{"compound": "Se₆SnTiZr", "system": "ultrathin sheet, ε_biax = +1.2% in plane", "method": "PBEsol", "remark": "doubtful: the gap is so narrow that the bands may be inverted", "electron effective mass m* [m₀]": 0.57}
{"compound": "Al₂BiLaO₆", "space_group": "P4/mmm", "method": "PBE", "electron effective mass m* [m₀]": 0.42}
{"compound": "Zr3TiO8", "space_group": "Amm2", "method": "PBEsol", "remark": "doubtful", "electron effective mass m* [m₀]": 1.26}
{"compound": "ordered LiTa₀.₅Nb₀.₅O₃", "space_group": "R3", "system": "biaxially strained by +0.8% in the (0001) plane", "method": "LDA", "remark": "doubtful", "electron effective mass m* [m₀]": 1.23}
{"compound": "ordered Ba₀.₅Sr₀.₅TiO₃", "space_group": "Pm", "method": "PBE+U", "electron effective mass m* [m₀]": 0.90}
{"compound": "Li9P2N", "space_group": "R-3m", "system": "+3% biaxial strain in the (10-10) plane, other dimensions held", "method": "GLLB-SC", "remark": "doubtful", "electron effective mass m* [m₀]": 0.45}
{"compound": "Bi₃SbTe₆", "system": "ultrathin sheet, ε_biax = +1.6% in plane", "method": "r2SCAN", "electron effective mass m* [m₀]": 0.10}
{"compound": "ordered Sn₀.₁₂₅Si₀.₈₇₅C", "space_group": "R3m", "system": "biaxially strained by +2% in the (0001) plane", "method": "GFN1-xTB (tight binding)", "electron effective mass m* [m₀]": 0.79}
{"compound": "Ruddlesden-Popper Sr2ZrO4", "space_group": "I4/mmm", "system": "-1.6% uniaxial strain along [001]", "method": "WC", "remark": "doubtful", "electron effective mass m* [m₀]": 0.50}
{"compound": "Ge₂SbScSe₅", "space_group": "P3m1", "method": "rVV10", "remark": "doubtful", "electron effective mass m* [m₀]": 0.54}
{"compound": "AlGa₅P₆", "space_group": "Cm", "system": "biaxially strained by +1% in the (001) plane", "method": "GLLB-SC", "remark": "doubtful", "electron effective mass m* [m₀]": 0.35}
{"compound": "Ga2Ge2O7", "space_group": "Fd-3m", "method": "PBE", "electron effective mass m* [m₀]": 0.17}